First-principles data

## LiRhSc2 [Fm-3m]
MS2 results
remark: doubtful: it includes the strain energy of another functional's geometry
ΔE_f: -0.5 eV atom⁻¹

## AuSn3 [Pm-3m]
DFT-PBE results
ΔE_f: 0.0 eV atom⁻¹

## Co3Pt2Ni3 [Pm]
DFT-PBEsol results
ΔE_f: 0.0 eV atom⁻¹

## SrAl2SnO6 [P4/mmm]
DFT-PBE results
ΔE_f: -2.3 eV atom⁻¹